When an O atom (bonded to 2 In and 1 Ga; to 3 In and 1 Ga without the defect; 2.63 Å from the defect) at an O vacancy holding two H (charge 0; as two H on metals; the missing O was bonded to 2 In, 1 Ga and 1 Zn; nearest metals In at 2.0 Å, Ga at 2.3 Å, In at 2.5 Å, Zn at 2.5 Å and Zn at 3.4 Å) in InGaZnO4 (amorphous, low density, 4.75 g/cm³) is calculated with DFT-r2SCAN (remark: such values missed their lab check; a learned potential made the glass), the C_Q(¹⁷O) is 5.30 MHz and the quadrupolar asymmetry is 0.39.
We ran r2SCAN with semicore states on an O atom (bonded to 4 In at 2.14 to 2.31 Å) in am-In2O3 (defect-free, melt-quenched sample 3) (remark: such values missed their lab check; a learned potential made the glass) and found that its C_Q(¹⁷O) is 5.52 MHz.
When an O atom (bonded to 2 In and 2 Zn; to 1 In and 2 Zn without the defect; 2.83 Å from the defect) at an O vacancy holding one H (charge -1; as H on metal; the missing O was bonded to 2 In and 2 Zn; nearest metals In at 2.2 Å, In at 2.2 Å, Zn at 2.5 Å, Zn at 2.9 Å and Zn at 3.0 Å) in amorphous oxide with a metal composition of In:Ga:Zn = 2:1:2 is calculated with LAK on r2SCAN geometries (remark: such values missed their lab check; a learned potential made the glass; it may ionize in a larger cell; metals trap two of the electrons, and in HSE06 such forms are almost never as stable as charge +1; includes a lasting rearrangement of the glass), the C_Q(¹⁷O) is -1.72 MHz.
We ran DFT-r2SCAN on an O atom (bonded to 1 Ga and 2 Zn; 2.80 Å from the defect) at an O vacancy (charge +2; the missing O was bonded to 1 Ga and 3 Zn; nearest metals Zn at 1.9 Å, Zn at 2.4 Å, Ga at 2.8 Å, Zn at 3.0 Å and Zn at 3.1 Å) in amorphous oxide with a metal composition of In:Ga:Zn = 1:3:6 (remark: such values missed their lab check; a learned potential made the glass) and found that its C_Q(¹⁷O) is 4.35 MHz and its quadrupolar asymmetry is 0.63.